Calculated properties

According to SCAN, C substituting for N in w-BN (P63mc) (1 in 24) (remark: doubtful: it includes the strain energy of another functional's geometry) has a ΔE_sub of 4.81 eV.
At the RPBE level, Cl substituting for O in Cu2O (Pn-3m) (1 in 8) (remark: doubtful: it includes the strain energy of another functional's geometry) shows a ΔE_sub of 2.55 eV.
At the TPSS level, P_Si (site 3 of 9) in ordered Ge0.1Si0.9 (Cm, #8) (1 in 27) (remark: doubtful: it includes the strain energy of another functional's geometry) shows a ΔE_sub of 0.37 eV.
According to PET-OMat-S (machine-learned potential), Bi_Sn in romarchite (SnO) (1 in 16) (remark: doubtful: it includes the strain energy of another functional's geometry) has a ΔE_sub of 1.31 eV.
According to SevenNet-l3i5 (machine-learned potential), Sb_Se (site 1 of 3) in ordered MgS0.25Se0.75 (R3m, #160) (1 in 12) has a ΔE_sub of 2.42 eV.
According to DFT (PBEsol), Hf substituting for Ta in Ti2TaNbRu4 (P4/mmm) (1 in 4) has a ΔE_sub of -0.84 eV.
According to r2SCAN+rVV10, Bi_Ge in SnGeSTe (R3m, #160) (1 in 7) has a ΔE_sub of 0.50 eV.
At the r2SCAN meta-GGA level, Fe substituting for Ni in NiSi2 (Fm-3m) (1 in 16) (remark: doubtful) shows a ΔE_sub of -0.36 eV.
At the PBE+D3(BJ) level, Se_N (next to 4 Ga) in ordered Ga0.8Al0.2N (I-4, #82) (1 in 15) (remark: doubtful: it includes the strain energy of another functional's geometry) shows a ΔE_sub of 2.80 eV.
At the PET-OMat-S (machine-learned potential) level, Zr substituting for Nb in NbMoCo4 (F-43m) (1 in 4) shows a ΔE_sub of -0.33 eV.
At the r2SCAN meta-GGA level, Zn_Al (site 4 of 4) in InAl2Sb3 (P1, #1) (1 in 8) shows a ΔE_sub of 0.68 eV.
At the DFT-LDA level, Sr substituting for Ba in BaH2 (Pnma) (1 in 8) shows a ΔE_sub of -0.06 eV.
According to PET-OMAD-S (machine-learned potential), Zr_W (site 2 of 4) in ordered WGe0.75Si1.25 (Cm, #8) (1 in 12) has a ΔE_sub of -0.56 eV.
According to MACE-MPA-0 (machine-learned potential), C_N (next to 1 Hf and 5 Ti) in ordered Hf0.5Ti1.5N (Amm2, #38) (1 in 8) has a ΔE_sub of 1.97 eV.
According to DFT (PBE), Mo_Bi in LiBiF6 (R-3, #148) (1 in 4) has a ΔE_sub of -4.24 eV.
At the r2SCAN meta-GGA level, P substituting for Sn in α-Sn (Fd-3m) (1 in 32) (remark: doubtful) shows a ΔE_sub of 0.64 eV.
At the AM05 level, W substituting for Ta in Ta2O5 (Pbam) (1 in 8) (remark: doubtful: it includes the strain energy of another functional's geometry) shows a ΔE_sub of 3.39 eV.
At the PBE+D3(BJ) level, Sb_S in NbWS2Se2 (P-6m2, #187) (1 in 8) shows a ΔE_sub of 2.38 eV.
According to rev-vdW-DF2, Sb_Pb (site 3 of 3) in MgPb3O4 (P4mm, #99) (1 in 12) (remark: doubtful) has a ΔE_sub of 0.51 eV.
According to DFT (PBEsol), Pb_Al in GaAlO3 (P-1, #2) (1 in 6) has a ΔE_sub of 7.08 eV.
According to DFT (PBE), Br_Cl (site 1 of 3) in Na3Ag2Cl5 (C2/m, #12) (1 in 15) has a ΔE_sub of 0.41 eV.
At the r2SCAN+rVV10 level, Re_Mo in W2MoSi6 (C222, #21) (1 in 4) (remark: doubtful: it includes the strain energy of another functional's geometry) shows a ΔE_sub of 1.28 eV.
At the PET-OMat-S+D3(BJ) (machine-learned potential) level, In substituting for Cd in CdCl2 (P-4m2) (1 in 8) (remark: doubtful: it relaxed to a cell whose proportions differ from the given one's by over 8%) shows a ΔE_sub of 0.87 eV.
According to PET-OMat-S (machine-learned potential), Cd_Sc (site 1 of 2) in GaSc3O6 (R-3, #148) (1 in 12) has a ΔE_sub of 7.28 eV.